Task: estimate the PBE+D3(BJ) result for the As(Se) defect (site 2 of 3) in In3GaSe3S (No. 156) (sublattice concentration 1/12) (remark: doubtful).
Answer: total spin moment m_s of the cell 0.211 Bohr magnetons and highest spin magnetic moment among all atomic sites 0.022 Bohr magnetons

Task: estimate the PW91 result for a CsCl-type ruthenium monosilicide(110) slab (No. 221) (thickness t = 10.4 Å).
Answer: N(E) within ~0.2 eV of E_F 0.351 states/eV per atom

Task: estimate the PBEsol result for the Mn(Mo) defect in TiMo (No. 221) (sublattice concentration 1/16).
Answer: substitution energy -0.18 eV

Task: estimate the PBEsol result for Cs4BrCl3 (No. 229).
Answer: polycrystalline longitudinal sound velocity 2.717 km s⁻¹, isotropic aggregate V_S 1.560 km s⁻¹ and Θ_D (elastic) 157.9 K

Task: estimate the r2SCAN result for Li4SO (No. 123) (remark: doubtful: the cell and its end members may not have kept one structure).
Answer: Li2O–Li2S mixing energy (Fm-3m endmembers as reference) 137.6 meV/atom

Q: What does RPBE give for PtGeO3 (Cc)?
A: The electron band mass is 0.75 m_0.

Q: What does PET-OMAD-S (machine-learned potential) give for TaV2Nb3N6 (No. 189)?
A: The minimum optical phonon frequency ω_min at the Γ point (imaginary modes negative) is 189.7 cm^-1.

Task: estimate the LDA result for Ag5CuSn2 (No. 6).
Answer: N(E) within ~0.4 eV of E_F 0.269 states/eV per atom

Q: What does r2SCAN give for a two-dimensional crystal of 3R-molybdenum(IV) sulfide (No. 160) (layer number N = 1) (remark: doubtful: it includes the strain energy of another functional's geometry)?
A: The formation enthalpy is -0.99 eV per atom.

Q: What does SevenNet-0 (machine-learned potential) give for a NiBi2(001) slab (No. 12) (thickness t = 10.9 Å)?
A: The surface energy γ is 0.19 J m-2.

Task: estimate the PBE result for the P(Se) defect (site 1 of 2) in Ge2SSe3 (No. 5) (+2% biaxial strain in the (100) plane ({001} in the parent tetragonal cell), 1/18 doping).
Answer: cell length a 10.94 Å, length of lattice vector b 6.189 Å, c 6.064 Å, avg. dopant–NN distance (2 neighbors) 2.363 Å and volumetric strain based on volume per atom -0.285 %

Q: What does HSE06@PBE give for the V(Si)^{0} defect (site 2 of 2) in GeSi3O8 (No. 5) (24-atom host supercell)?
A: The calculated largest energy gap near the Fermi level is 2.731 eV, the calculated energy of the lowest unoccupied state relative to the highest occupied state is 2.436 eV, the total spin moment m_s of the cell is 4 Bohr magnetons and the highest spin magnetic moment among all atomic sites is 0.588 Bohr magnetons.

Task: estimate the PBE result for the O(i)^{0} defect in cubic zirconium(IV) carbide (32-atom cell, C-rich growth conditions) (remark: doubtful: it includes the strain energy of another functional's geometry).
Answer: defect formation enthalpy ΔH_f 1.18 eV

Task: estimate the r2SCAN result for the (110) facet of pretulite (scandium(III) phosphate) (thickness t = 9.4 Å) (remark: doubtful: it includes the strain energy of another functional's geometry).
Answer: surface energy γ 1.02 J m-2

Q: What does PBEsol give for Al5InAs5P (No. 8)?
A: The mean interatomic distance between phosphorus and its 4 nearest neighbouring atoms is 2.415 Å and the mean interatomic distance between arsenic and its 4 nearest neighbouring atoms is 2.485 Å.

Q: What does PBE give for ZrTi2 (No. 191)?
A: The volume per atom is 19.5 Å3/atom.